CsHgIn2Br8 (space group R-3) | r2SCAN+rVV10 | electric field gradient Vzz at Hg: -0.26 ×10²¹ V/m² | ηQ(Hg): 0.05
V2FePt (space group No. 123) | DFT-r2SCAN | electric field gradient Vzz at Pt: 5.95 ×10²¹ V/m² | ηQ(Pt): 0.00
PtAg2Au2 (space group No. 2) | DFT-r2SCAN | electric field gradient Vzz at Pt: 3.79 ×10²¹ V/m² | ηQ(Pt): 0.56
BaSr4In (space group P4/mmm) | DFT-r2SCAN | electric field gradient Vzz at Ba: -7.56 ×10²¹ V/m² | ηQ(Ba): 0.00 | magnitude of e²qQ/h at the Ba site: 43.1 MHz | highest Ba NQR frequency: 21.6 MHz | electric field gradient Vzz at In: -6.20 ×10²¹ V/m² | ηQ(In): 0.00
Ni4Rh3Ir2 (space group No. 12) | DFT-r2SCAN | electric field gradient Vzz at Ir: 4.74 ×10²¹ V/m² | ηQ(Ir): 0.27 | magnitude of e²qQ/h at the Ir site: 93.4 MHz | highest Ir NQR frequency: 47.3 MHz
Nb5Au4Si4 (space group No. 87) | DFT-r2SCAN | electric field gradient Vzz at Au: -8.23 ×10²¹ V/m² | ηQ(Au): 0.04 | magnitude of e²qQ/h at the Au site: 109 MHz | highest Au NQR frequency: 54.4 MHz | ηQ(Si): 0.73
Ba6PdAu2 (space group No. 58) | DFT-r2SCAN | electric field gradient Vzz at Au: 4.78 ×10²¹ V/m² | ηQ(Au): 0.70 | magnitude of e²qQ/h at the Au site: 63.2 MHz | highest Au NQR frequency: 34.1 MHz
Sc4Ir2Cu (space group No. 166) | DFT-r2SCAN | electric field gradient Vzz at Ir: 2.75 ×10²¹ V/m² | ηQ(Ir): 0.00 | magnitude of e²qQ/h at the Ir site: 54.2 MHz | highest Ir NQR frequency: 27.1 MHz
AgHg2GaF8 (space group No. 12) | DFT-r2SCAN | electric field gradient Vzz at Hg: -18.2 ×10²¹ V/m² | ηQ(Hg): 0.32 | magnitude of e²qQ/h at the Hg site: 171 MHz | highest Hg NQR frequency: 86.7 MHz
Zr2NbPt (space group No. 123) | DFT-r2SCAN | electric field gradient Vzz at Pt: 29.8 ×10²¹ V/m² | ηQ(Pt): 0.00
BiIrBr6 (space group No. 5) | r2SCAN+rVV10 | electric field gradient Vzz at Ir: -2.17 ×10²¹ V/m² | ηQ(Ir): 0.99
La2Ni3Ir (space group No. 166) | DFT-r2SCAN | electric field gradient Vzz at La: 0.95 ×10²¹ V/m² | magnitude of e²qQ/h at the La site: 4.75 MHz | highest La NQR frequency: 1.02 MHz